Q: What does SevenNet-l3i5 (machine-learned potential) give for monoclinic O6 Ru1 Sn1 Sr2 [C2/m, monoclinic]?
A: The Hill-averaged shear modulus G_H is 47.38 GPa, the Hill-averaged Young's modulus is 129.1 GPa, the ω_max(Γ) of the simulation cell is 692.4 cm⁻¹, the alloy formation enthalpy from the Imma parent compounds SrSnO₃ and SrRuO₃ is 32.19 meV atom⁻¹, the ν_VRH is 0.362 and the longitudinal sound speed in the polycrystalline material is 5.976 km/s.

Task: estimate the HSE result for the Sb_Si defect in rhombohedral Ni1 Si2 Sr1 [R3̄m, rhombohedral] (sublattice concentration 1/16).
Answer: density of states within about 0.4 eV of the Fermi energy 0.235 states/eV per atom

Task: estimate the r²SCAN result for monoclinic Be8 O7 P1 [Cm, monoclinic] (short dopant–dopant distance).
Answer: calculated largest energy gap near the Fermi level 3.147 eV and calculated energy of the lowest unoccupied state relative to the highest occupied state 3.147 eV

Task: estimate the GGA-PBEsol result for Sr6Cd4GeP7 [P1] (middle pair) (remark: doubtful: the reference from which the result counts may be unsound).
Answer: binding energy E_b of the defect pair (negative for attraction) 0.493 eV

Task: estimate the GGA-PBEsol result for the neutral Fe_Co defect in tetragonal Co1 Fe1 Ga2 Hf2 Ir2 [P4̄m2, tetragonal] (supercell size: 32 atoms) (remark: doubtful).
Answer: density of states within about 0.4 eV of the Fermi energy 0.390 states/eV per atom, DOS spin polarization near E_F 12.08 %, total magnetic moment per cell 2.725 μ_B and largest on-site spin moment 0.885 μ_B

Q: What does HSE give for the neutral V_Hg defect (next to 4 Te) in monoclinic Hg5 S1 Se1 Te3 [Cm, monoclinic] (supercell size: 30 atoms) (remark: doubtful: the moment doesn't fit the electron count, so bands are partly filled on this k-mesh)?
A: The calculated energy of the lowest unoccupied state relative to the highest occupied state is 0.000 eV, the total magnetic moment per cell is 0.998 μ_B and the largest on-site spin moment is 0.122 μ_B.

Q: What does GGA-PBEsol give for Cu3AgSb4S8 [Pm]?
A: The conduction-band effective mass is 0.61 m_e.

Task: estimate the rVV10 result for the neutral V_Hf defect in rhombohedral Hf1 O6 Si1 Sn2 [R3, rhombohedral] (supercell size: 40 atoms).
Answer: average nearest-neighbor outward relaxation at the defect site -0.020 Å and largest displacement of a host atom 0.223 Å

Task: estimate the MACE-MPA-0 (machine-learned potential) result for the Li_Ag defect in tetragonal Ag1 Ga2 In1 [P4/mmm, tetragonal] (sublattice concentration 1/8).
Answer: ΔE_sub -0.59 eV

Q: What does BEEF-vdW give for HfZrGa2 [Cc]?
A: The density of states within about 0.4 eV of the Fermi energy is 0.594 states/eV per atom.

Q: What does LDA (VWN) give for monoclinic Cd2 Pb2 S5 Sn1 [Cm, monoclinic] (remark: doubtful: it includes the strain energy of another functional's geometry)?
A: The alloy formation enthalpy from the C2/m parent compounds Pb₃Cd₂S₅ and Sn₃Cd₂S₅ is 2.537 meV atom⁻¹.

Q: What does r²SCAN give for the Pb_Ge defect in γ-Mg₂GeO₄ (sublattice concentration 1/8)?
A: The calculated largest energy gap near the Fermi level is 2.869 eV and the calculated energy of the lowest unoccupied state relative to the highest occupied state is 2.869 eV.
In the lab, Mg2GeO4 (spinel, Fd-3m) shows an optical gap of 5.1 eV (film, spectroscopic ellipsometry).

Task: estimate the PBEsol+DMFT result for tetragonal As2 Ba1 Ni1 V1 [I4̄m2, tetragonal].
Answer: largest local d moment surviving at long times in the paramagnet 1.058 μ_B, maximum equal-time d-shell moment 2.143 μ_B and quasiparticle mass enhancement 2.068

Q: What does DFT-LDA give for a neutral Bi vacancy (site 1 of 2) in Bi2Sb4SeTe8 [P3m1] (45-atom cell, from the pure elements) (remark: doubtful: it includes the strain energy of another functional's geometry)?
A: The defect formation energy is 2.44 eV.

Q: What does GGA-PBEsol give for a slab cut parallel to the (0001) plane of Mg2 Pd4 Sc3 (slab thickness of about 9 Å, indexed in the ordered cell, Sc atoms nearest the surface replaced with Y)?
A: The calculated band-gap energy is 0.00 eV.

Q: What does r²SCAN give for the In_Mg defect in rhombohedral Ag4 Al2 Mg1 [R3̄m, rhombohedral] (sublattice concentration 1/4)?
A: The density of states within about 0.4 eV of the Fermi energy is 0.288 states/eV per atom.